PET-OMat-S (machine-learned potential) run on Sn3GeTe2S2Se4, two-dimensional crystal (remark: doubtful: the cell and its end members may not have kept one structure) finished: energy of mixing from Sn3GeS4Se4 and Sn3GeTe4Se4 as such sheets = 3.915 meV/atom